Calculated properties

## orthorhombic Tb<sub>2</sub>RuB<sub>6</sub> (Pbam)
r²SCAN results
permittivity at 633 nm (ε1): 14
permittivity at 633 nm (ε2): 17

## cubic Cu<sub>8</sub>TeS<sub>5</sub> (F-43m)
r²SCAN results
permittivity at 633 nm (ε1): 1.8
permittivity at 633 nm (ε2): 1.4

## Ca2In9Ga (P4/mmm)
r²SCAN results
permittivity at 633 nm (ε1): -35
permittivity at 633 nm (ε2): 17

## CaPtZn2Si (Imm2)
r²SCAN results
permittivity at 633 nm (ε1): -11
permittivity at 633 nm (ε2): 12

## rhombohedral YNi<sub>2</sub>Cu (R-3m)
r²SCAN results
permittivity at 633 nm (ε1): -4.8
permittivity at 633 nm (ε2): 19

## Ti4MoFe3 (P4/mmm)
r²SCAN results
permittivity at 633 nm (ε1): 10
permittivity at 633 nm (ε2): 38

## tetragonal Zr<sub>3</sub>Ru<sub>5</sub>B<sub>2</sub> (P4/mbm)
r²SCAN results
permittivity at 633 nm (ε1): 17
permittivity at 633 nm (ε2): 21

## orthorhombic Ba<sub>7</sub>Pd<sub>2</sub>In<sub>2</sub> (Cmmm)
r²SCAN results
permittivity at 633 nm (ε1): -1.1
permittivity at 633 nm (ε2): 10

## monoclinic Pd<sub>8</sub>Si<sub>2</sub>Te (C2/m)
r²SCAN results
permittivity at 633 nm (ε1): -4.4
permittivity at 633 nm (ε2): 18

## orthorhombic CaCoIr (Imma)
r²SCAN results
permittivity at 633 nm (ε1): -3.1
permittivity at 633 nm (ε2): 24

## tetragonal La<sub>4</sub>AuAl<sub>3</sub> (P4/mmm)
r²SCAN results
permittivity at 633 nm (ε1): -7.6
permittivity at 633 nm (ε2): 25

## orthorhombic Sc<sub>6</sub>IrPd<sub>5</sub> (Cmmm)
r²SCAN results
permittivity at 633 nm (ε1): -4.7
permittivity at 633 nm (ε2): 6.7

## rhombohedral BaCaZn<sub>17</sub> (R3m)
r²SCAN results
permittivity at 633 nm (ε1): -14
permittivity at 633 nm (ε2): 34

## tetragonal Ti<sub>2</sub>PtIn (P4/mmm)
r²SCAN results
permittivity at 633 nm (ε1): -0.01
permittivity at 633 nm (ε2): 16

## monoclinic Ba<sub>3</sub>Zn<sub>2</sub>Ge<sub>2</sub> (C2/m)
r²SCAN results
permittivity at 633 nm (ε1): 4.9
permittivity at 633 nm (ε2): 13

## tetragonal BaAg<sub>4</sub>Au<sub>8</sub> (I4/mmm)
r²SCAN results
permittivity at 633 nm (ε1): -13
permittivity at 633 nm (ε2): 12

## tetragonal Ti<sub>8</sub>Sb (I4/mmm)
r²SCAN results
permittivity at 633 nm (ε1): -2.9
permittivity at 633 nm (ε2): 19

## orthorhombic Y<sub>3</sub>MgC<sub>4</sub> (Immm)
r²SCAN results
permittivity at 633 nm (ε1): -0.74
permittivity at 633 nm (ε2): 12

## tetragonal Y<sub>3</sub>Ru<sub>2</sub>Sn (P4/mmm)
r²SCAN results
permittivity at 633 nm (ε1): -2.0
permittivity at 633 nm (ε2): 16

## cubic La<sub>4</sub>Rh<sub>7</sub>Sb<sub>6</sub> (Im-3m)
r²SCAN results
permittivity at 633 nm (ε1): 0.56
permittivity at 633 nm (ε2): 15

## monoclinic NbIn (P2<sub>1</sub>/m)
r²SCAN results
permittivity at 633 nm (ε1): 7.7
permittivity at 633 nm (ε2): 24

## monoclinic Ba<sub>3</sub>Au<sub>2</sub>Ga<sub>4</sub> (C2/m)
r²SCAN results
permittivity at 633 nm (ε1): -6.0
permittivity at 633 nm (ε2): 11

## monoclinic SrPt<sub>2</sub>GaSn (P2<sub>1</sub>/m)
r²SCAN results
permittivity at 633 nm (ε1): -9.9
permittivity at 633 nm (ε2): 17

## tetragonal La<sub>2</sub>NiAu<sub>3</sub>Sn<sub>4</sub> (P-4m2)
r²SCAN results
permittivity at 633 nm (ε1): -2.2
permittivity at 633 nm (ε2): 18